Q: What does SOGGA11 give for hP12-WB2 (P63/mmc, #194)?
A: The near-Fermi-level density of states (DOS, window half-width ≈ 0.4 eV) is 0.280 states/eV per atom.

Task: estimate the AM05 result for Sr8Cu7Pd (P-6m2) (far pair).
Answer: near-Fermi-level density of states (DOS, window half-width ≈ 0.4 eV) 0.529 states/eV per atom